{"formula": "C10H14MgN4O8", "sg": "P-1, triclinic", "case": "at 2 gigapascals", "xc": "r²SCAN+D3(BJ)", "remark": "doubtful", "conduction-band effective mass [m₀]": 2.36}
{"formula": "PF3 (phosphorus trifluoride)", "sg": "P63, hexagonal", "xc": "rev-vdW-DF2", "conduction-band effective mass [m₀]": 2.14}
{"formula": "Co4P4SSe3", "sg": "R3, rhombohedral", "case": "biaxially strained by +1% in the (11-20) plane", "xc": "PET-OMAD-S (machine-learned potential)", "atomic volume [Å3/atom]": 14}
{"formula": "Ag3As2CsRb2", "sg": "R-3m, rhombohedral", "xc": "PET-MAD-S 1.6 (machine-learned potential)", "compression modulus [GPa]": 23}